Computed values

r²SCAN predicts that Na2Ca3Al2F14 in I213 has a vibrational Helmholtz free energy at 50 K of 55 meV atom⁻¹, a vibrational Helmholtz free energy at 100 K of 54 meV atom⁻¹, a vibrational Helmholtz free energy at 200 K of 43 meV atom⁻¹, a vibrational Helmholtz free energy at 298 K of 24 meV atom⁻¹, a vibrational Helmholtz free energy at 600 K of -73 meV atom⁻¹ and a vibrational Helmholtz free energy at 1000 K of -257 meV atom⁻¹.
r2SCAN + SOC predicts that hole transport in ZrP<sub>2</sub>Se<sub>6</sub> in R3, no. 146 has a S at carrier concentration 1e+18 cm⁻³ and T = 600 K of 726 μV/K, a S at carrier concentration 1e+19 cm⁻³ and T = 600 K of 528 μV/K, a S at carrier concentration 1e+20 cm⁻³ and T = 600 K of 330 μV/K and a S at carrier concentration 1e+21 cm⁻³ and T = 600 K of 135 μV/K.
r²SCAN gives RhSbTe in P2<sub>1</sub>3, no. 198 (evaluated at temperature T = 600 K) a median phonon mean free path for heat conduction of 36 nm, a median group velocity of heat-carrying phonons of 2.4 km/s and a median lifetime of the phonons responsible for heat conduction of 14 ps.
r²SCAN gives LuWO4Cl in P-1 a phonon cut-off frequency ν<sub>max</sub> of 1016 1/cm, a zone-center wavenumber ν<sub>LO</sub> of the highest longitudinal mode of 1008 1/cm, an average phonon frequency of 334 1/cm, a Debye temperature from the mean lattice vibrational frequency of 640 K, a max. phononic bandgap width of 300 1/cm and a zero-point energy of 62.1 meV atom⁻¹.
r2SCAN + SOC gives SnCs<sub>2</sub>As<sub>2</sub> in Ibam, no. 72 (remark: The undoped crystal's own electrons and holes change the coefficient by 10 μV/K or more up to 10¹⁸ per cm³ at 900 K, and the second set's often at heavier doping and lower temperature too. Those values hang on the gap, and on giving electrons and holes the same relaxation time. r2SCAN usually makes a gap too narrow. HSE06 gives these bands a gap of 1.68 eV) a relaxation-time-normalized electrical conductivity of the undoped crystal at 900 K of 0.0029 ×10¹⁸ per Ω m s.
r2SCAN+rVV10 predicts that Mn<sub>2</sub>PS<sub>6</sub> in P-31m, no. 162 has a ΔH<sub>f</sub> of -0.61 eV atom⁻¹.
r²SCAN predicts that Zr2Ru3Sb2 in R3m (at 300 K) has a lattice contribution to the thermal conductivity parallel to a of 12 W/(m·K), a b-direction phonon thermal conductivity k<sub>ph</sub> of 12 W/(m·K) and a lattice part of the thermal conductivity along c of 10 W/(m·K).
r2SCAN+rVV10 gives CaAgBi in P63mc an average phonon frequency of the Ca atoms of 151 1/cm, an average phonon frequency of the Ag atoms of 85 1/cm and an average phonon frequency of the Bi atoms of 82 1/cm.
r2SCAN+U and HSE06 predicts that Ti2VO6 in Pnnm has a highest LO frequency of the IR-active modes of 854 1/cm.
r2SCAN+rVV10 gives Ag<sub>2</sub>KSbS<sub>4</sub> in I-42m, no. 121 (remark: has imaginary modes) a largest imaginary phonon frequency of -11 1/cm, a phonon cut-off frequency ν<sub>max</sub> of 392 1/cm and a zone-center wavenumber ν<sub>LO</sub> of the highest longitudinal mode of 392 1/cm.
r²SCAN predicts that VTi<sub>3</sub>N<sub>4</sub> in Pm-3m, no. 221 (evaluated at temperature T = 300 K) (remark: metallic, and in good metals electrons carry most of the heat; the lattice part leaves out scattering by electrons, so may be too high) has a phonon thermal conductivity of 56 W/(m·K), a lattice thermal conductivity without isotope scattering of 62 W/(m·K), a lattice thermal conductivity at a grain size of 100 nm of 19 W/(m·K), a lattice thermal diffusivity α<sub>L</sub> of 17 mm²/s, a constant-volume heat capacity of 3.25 MJ/(m³ K) and an anharmonic phonon line width in % of frequency (heat-capacity-weighted average) of 1.2.
r²SCAN gives La2Si2O7 in P1 a ν of the strongest IR band of 964 1/cm, an intensity of the strongest IR band of 697 km/mol, a total IR intensity of 9115 km/mol and a highest LO frequency of the IR-active modes of 1060 1/cm.